Calculated properties

## amorphous Ta2O5 with 4.7 OH per nm², surface O atom (bonded to 2 Ta, and to Ta of the adsorbate; 2.0 Å below the adsorbate-free surface's top heavy atom) beside the adsorbed product of the step O-H* + O-TaCl4* → (O)2TaCl3* + HCl (earlier: TaCl5 binds at O-H and loses Cl as HCl), coverage 0.79 per nm²
r2SCAN+rVV10 results
remark: one small patch, and a learned potential made the glass; the surface is metastable, as it has a lower form; the product may have lower forms
shortest bond length O-Ta: 1.97 Å
longest bond length O-Ta: 2.05 Å
bond length O-Ta (to the adsorbate): 2.15 Å